First-principles data

HSE06-D3(BJ)//r2SCAN+rVV10 with a ωB97M-V cluster correction predicts that the etch step (*O)2SiF2 + H2O(g) → (*O)SiF2(OH) + *OH (H2O breaking the Si-O back bond) on amorphous SiO<sub>2</sub> with a surface F coverage of 4.1 nm⁻² (fourfold-coordinated Si, initially 1.56/1.58 Å from its F neighbors and 1.60/1.61 Å from its O neighbors, 1.61 Å bond dissociates, 1.45 nm² simulation cell) (remark: r2SCAN+rVV10 missed its lab check on barriers; one patch of a glass that a learned potential made; one site of one small amorphous model; the surface is metastable, as it has a lower form) has an intrinsic activation barrier (referenced to the adsorbed reactants) of 1.23 eV, a transition-state energy relative to the separated reactants of 0.93 eV, a reverse barrier height of 0.98 eV and an E<sub>a</sub>,overall (largest value of later-state energy minus earlier-state energy) of 1.23 eV.